crystal  symmetry  case  functional  result
CuInSiO₄  Imma, #74  Ga_Si center, sublattice concentration 1/6  r2SCAN  lattice constant a 5.779 Å; cell length b 6.814 Å; c-axis lattice parameter 7.845 Å; mean distance between the dopant and its 4 nearest neighbours 1.886 Å; ΔV_atom/V_atom 0.128 %
Cr₂AlC (chromium aluminium carbide)  R3̄m, #166  Si_Al center, sublattice concentration 1/7  PBEsol  lattice constant a 2.802 Å; c-axis lattice parameter 19.15 Å; mean distance between the dopant and its 12 nearest neighbours 2.719 Å; ΔV_atom/V_atom -1.052 %